rev-vdW-DF2 predicts that orthorhombic RuAl2 (Fddd) ((100) in-plane biaxial strain of +0.5%) has a min. optical phonon freq. at Γ (imag. as negative) of 127.2 cm⁻¹. DFT-r2SCAN predicts that stannite Ag2CdSnSe4 (+4.5% biaxial strain in (110), no Poisson relaxation) has a min. optical phonon freq. at Γ (imag. as negative) of 35.11 cm⁻¹. DFT-PBEsol predicts that La2SnSe (R-3m) has a min. optical phonon freq. at Γ (imag. as negative) of 95.83 cm⁻¹. PET-MAD-S 1.6 (machine-learned potential) gives NbRhCu4 (F-43m) (at 9 GPa) a min. optical phonon freq. at Γ (imag. as negative) of 119.2 cm⁻¹. PET-OMat-S+D3(BJ) (machine-learned potential) gives monoclinic In2SSeTe (Cm) a min. optical phonon freq. at Γ (imag. as negative) of 34.19 cm⁻¹, an average lattice thermal conductivity at 300 K of 1.760 W/(m·K) and an orientation-averaged phonon thermal conductivity at 300 K for isotopically pure material of 1.772 W/(m·K). DFT-r2SCAN gives orthorhombic Zn2InNO2 (Cmc21) a min. optical phonon freq. at Γ (imag. as negative) of 89.33 cm⁻¹. DFT-PBEsol predicts that MgZnSn2As4 (I-4) (+2% biaxial strain in the (100) plane) has a min. optical phonon freq. at Γ (imag. as negative) of 57.70 cm⁻¹. DFT-r2SCAN predicts that trigonal CoNiW2As4 (P-3m1) has a min. optical phonon freq. at Γ (imag. as negative) of 84.31 cm⁻¹.